Computed values

We ran AM05 on a thin film exposing the (001) face of Y2Pt6Al (ca. 12 Å thick, in the ordered crystal's own setting, outermost Pt sites occupied by Pd) and found that its DOS near EF (about ±0.2 eV) is 0.373 states/eV per atom.
When LiBi3O4At2 (Amm2, no. 38) is calculated with PET-MAD-S 1.6+D3(BJ) (machine-learned potential), the volume per atom is 21.4 Å³/atom.
We ran optB88-vdW on the (11-20) surface of SrZnBiH (P3m1) (6.7 Å film) and found that its ionization potential (IP) is 4.44 eV.
We ran WC on a thin film exposing the (001) face of Sc4TiSb5 (thickness ≈ 14 Å, indexed as {100} in the underlying cubic cell) and found that its DOS near EF (about ±0.2 eV) is 0.361 states/eV per atom.